When near-interfacial V_O in an amorphous SiO2/InGaZnO4 bilayer, both layers amorphous (site in the amorphous InGaZnO4 film, 5.3 Å off interface 2, bonds to 2 indium and 2 zinc) is calculated with DFT (r2SCAN) (remark: one site in one model; shallow levels aren't counted; a lower structure may be missing), the thermodynamically stable charge state for all Fermi levels in the gap of amorphous InGaZnO4 is 2 e. We ran DFT (r2SCAN) on an O vacancy with added 2 H near the interface of amorphous Al2O3 on amorphous InGaZnO4 (1.2 Å into the amorphous Al2O3 from interface 1) (remark: one site in one model; shallow levels aren't counted; the passivant doesn't stay bonded at the defect; includes a wider rearrangement of the stack) and found that its thermodynamically stable charge state for all Fermi levels in the gap of amorphous InGaZnO4 is 4 e.